First-principles data

Compound	Space group	Case	Functional	Remark	Result
Fe6CoGe	R-3m	-	DFT-LDA	-	electronic density of states near the Fermi level (within about 0.4 eV) 0.894 states/eV per atom; spin polarisation in the vicinity of the Fermi level -25.66 %; largest on-site spin moment 2.363 μ_B
GaPdSc(11-20) surface	P-6m2	6.5 Å film	HSE	-	theoretical electronic band gap 0.00 eV
AgAsS	Pnma	Bi_{As} defect, 1 in 8	HSE	-	theoretical largest gap near E_F 0.588 eV; theoretical HOMO-LUMO gap 0.588 eV
Cs3H2F	I4/mmm	S_{F} defect, 1 in 5	HSE	-	theoretical largest gap near E_F 3.205 eV; theoretical HOMO-LUMO gap 0.472 eV; net spin magnetic moment per cell 1 μ_B; largest on-site spin moment 0.470 μ_B
GaSc3O6	R-3	Pb_{Sc} defect, 1 in 12	r2SCAN+rVV10	-	net spin magnetic moment per cell 1 μ_B; largest on-site spin moment 0.195 μ_B
BiCdKCl6	P312	Cl_{i}^0 defect, 27-atom cell	GGA-PBEsol	-	net spin magnetic moment per cell 1 μ_B; largest on-site spin moment 0.448 μ_B
Y5Rh2Ag	Fmmm	Cu substituting for Ag, 1 in 4	vdW-DF3-opt1	doubtful: it includes the strain energy of another functional's geometry	energy of substitution 0.50 eV
RhBa2(11-20) surface	P-3m1	11.1 Å film	GGA-PBEsol	-	WF 2.25 eV